According to DFT-PBEsol, SrFeCoSi2 in I-4m2 (+2.25% biaxial strain in the (001) plane, other dimensions held) has a density of states within about 0.2 eV of the Fermi level of 0.591 states/eV per atom, an energy relative to the unstrained cell of 14.06 meV/atom and a mean in-plane stress, positive in tension of 5.987 GPa.

According to optB88-vdW, Ca₂CuO₃ in Immm, no. 71 (-2% [100] uniaxial strain) has a density of states within about 0.2 eV of the Fermi level of 0.120 states/eV per atom.

According to DFT (r2SCAN), LaCoNiP2 in I-4m2 (-1% biaxial strain in the (001) plane) has a density of states within about 0.2 eV of the Fermi level of 0.432 states/eV per atom, a spin polarisation near the Fermi level of 15.96 %, a largest spin moment on one atom of 1.149 μB, an energy relative to the unstrained cell of 1.683 meV/atom and a mean in-plane stress, positive in tension of -1.771 GPa.

According to DFT-PBEsol, InBiOTe in Cmme, no. 67 (at 1.5 GPa) has a density of states within about 0.2 eV of the Fermi level of 0.443 states/eV per atom.

At the DFT (r2SCAN) level, HfZn3 in P4/mmm shows a density of states within about 0.2 eV of the Fermi level of 0.399 states/eV per atom, a Drude plasma energy (mean over directions) of 6.172 eV, a Drude plasma energy (in the basal plane) of 6.357 eV, a Drude plasma energy (along c) of 5.784 eV, a resistivity times mean free path, ρλ (mean over directions) of 10.30 10⁻¹⁶ Ω m² and a resistivity times mean free path, ρλ (in the basal plane) of 9.557 10⁻¹⁶ Ω m².

At the hybrid DFT (HSE06) level, PbSi₃C₆ in Cm, no. 8 (at 10 GPa) shows a density of states within about 0.2 eV of the Fermi level of 0.108 states/eV per atom.

According to DFT (LDA), LuCoPO in P4/nmm has a density of states within about 0.2 eV of the Fermi level of 0.388 states/eV per atom, a spin polarisation near the Fermi level of 2.89 % and a largest spin moment on one atom of 0.396 μB.

According to hybrid DFT (HSE06), CaBi2 in P21/m (on the lattice of CaSb2) (remark: doubtful: a control may not isolate what it is meant to, or may not be quite as described) has a density of states within about 0.2 eV of the Fermi level of 0.264 states/eV per atom.

At the vdW-DF-C09 level, HgSnS2 in R-3m shows a density of states within about 0.2 eV of the Fermi level of 0.132 states/eV per atom.

According to hybrid DFT (HSE06), SrRuP in P4/nmm, no. 129 ((001) biaxial strain, ε∥ = -2.4%, ε⊥ = 0) has a density of states within about 0.2 eV of the Fermi level of 0.439 states/eV per atom, an energy relative to the unstrained cell of 18.52 meV/atom and a mean in-plane stress, positive in tension of -5.164 GPa.

According to rVV10+SOC, TiSnTaS₆ in P3m1, no. 156 has a density of states within about 0.2 eV of the Fermi level of 0.347 states/eV per atom.

At the hybrid DFT (HSE06) level, LaMo₂Sn₂C in P4/mmm, no. 123 shows a density of states within about 0.2 eV of the Fermi level of 0.399 states/eV per atom, a shear modulus (Hill average) of 87.37 GPa, a Young's modulus (Hill average) of 219.2 GPa, an elastic constant C11 of 316.8 GPa, an elastic constant C12 of 78.60 GPa and an elastic constant C13 of 85.75 GPa.

According to hybrid DFT (HSE06), fluorite-type NiSi₂ (applied [110]–[001] shear of +4.5%) has a density of states within about 0.2 eV of the Fermi level of 0.242 states/eV per atom, a mean Fermi velocity of 7.327 10⁵ m/s, an energy relative to the unstrained cell of 5.983 meV/atom and a shear stress of 3.765 GPa.

According to rSCAN, Sc₂SbTe in P4/mmm, no. 123 has a density of states within about 0.2 eV of the Fermi level of 0.491 states/eV per atom, a mean Fermi velocity of 5.382 10⁵ m/s and an energy relative to the R-3m structure of 5.77 meV/atom.

According to vdW-DF-cx, ZrTa in P4/nmm, no. 129 (in the ZrMo lattice) has a density of states within about 0.2 eV of the Fermi level of 1.267 states/eV per atom and a mean Fermi velocity of 4.350 10⁵ m/s.

According to OFR2, ordered HfTa₀.₅Nb₀.₅C₂ in P2/m, no. 10 (in the Ti₂TaNbC₄ lattice) has a density of states within about 0.2 eV of the Fermi level of 0.273 states/eV per atom.

According to LDA (VWN), marcasite-type RuN₂ (+4.5% [001] uniaxial strain) (remark: doubtful: the average over energy may be far from the value at the Fermi level itself, and can even change the other way) has a density of states within about 0.2 eV of the Fermi level of 0.516 states/eV per atom.

According to DFT (r2SCAN), RhPt₂NiAl₄ in Cmmm, no. 65 has a density of states within about 0.2 eV of the Fermi level of 0.389 states/eV per atom.

According to DFT-PBEsol, Ti₆GaO in R3̄, no. 148 has a density of states within about 0.2 eV of the Fermi level of 0.931 states/eV per atom, a shear modulus (Hill average) of 64.49 GPa, a Young's modulus (Hill average) of 167.7 GPa, an elastic constant C11 of 230.8 GPa, an elastic constant C12 of 90.47 GPa and an elastic constant C13 of 89.87 GPa.

According to r2SCAN+rVV10, SrPd₅ in P6/mmm, no. 191 has a density of states within about 0.2 eV of the Fermi level of 0.876 states/eV per atom.

At the DFT (r2SCAN) level, ordered Ba₀.₅Sr₁.₅Zn in P4mm, no. 99 (+2% [001] uniaxial strain) shows a density of states within about 0.2 eV of the Fermi level of 0.821 states/eV per atom, an energy relative to the unstrained cell of 1.548 meV/atom and a uniaxial stress, positive in tension of 0.601 GPa.

According to HISS, ZrNi₅ in Cmmm, no. 65 (+0.8% [010] uniaxial strain) has a density of states within about 0.2 eV of the Fermi level of 0.310 states/eV per atom, an energy relative to the unstrained cell of 0.333 meV/atom and a uniaxial stress, positive in tension of 1.141 GPa.

According to OFR2, NiTeSe in P3m1, no. 156 has a density of states within about 0.2 eV of the Fermi level of 0.470 states/eV per atom and a mean Fermi velocity of 5.204 10⁵ m/s.

At the AM05 level, MgAuAs in P6₃mc, no. 186 shows a density of states within about 0.2 eV of the Fermi level of 0.198 states/eV per atom.